We ran hybrid DFT (HSE06) on the (10-10) surface of rhombohedral W6Ta [R-3, no. 148] (6.8 Å film) and found that its vacuum work function is 4.63 eV.
When a film with its surfaces parallel to the (110) planes of InCu2Hf (about 9 Å thick, with Ni for the outermost Cu) is calculated with HISS, the vacuum work function is 4.15 eV.
We ran hybrid DFT (HSE06) on the (11-20) surface of trigonal AlCoRh2 [P3m1, no. 156] (4.0 Å film) and found that its vacuum work function is 4.35 eV.
When the (100) surface of orthorhombic V2HfP [Cmcm, no. 63] (5.0 Å film) is calculated with r2SCAN+SOC, the vacuum work function is 3.58 eV.
We ran DFT (r2SCAN) on the (100) surface of orthorhombic Cs2Te3 [Immm, no. 71] (6.6 Å film) and found that its vacuum work function is 3.77 eV.
When a film with its surfaces parallel to the (100) planes of Ag3Au2 (about 10 Å thick, with Cd for the outermost Ag) is calculated with DFT (PBEsol), the vacuum work function is 4.55 eV.
When the (001) surface of Ta2RuPt [C2/m] (4.8 Å film) is calculated with DFT (r2SCAN), the vacuum work function is 4.86 eV.
When a film with its surfaces parallel to the (100) planes of AlScGe (about 8 Å thick (on the ordered crystal's own axes), with Ga for the outermost Al) is calculated with DFT (r2SCAN), the vacuum work function is 3.15 eV.